Computed values

Formula & Method & Remark & Binding energy at the global-minimum site with respect to the free atom, positive if bound [eV] & Relative energy of the deepest site (zero: adatom on pristine sheet) [eV] \\
\hline
one Cu atom on free-standing monolayer h-BN with a six-atom hole (one ring) & rev-vdW-DF2 on r2SCAN+rVV10 geometries & the same calculation in r2SCAN+rVV10 missed its lab check & 3.80 & -3.45 \\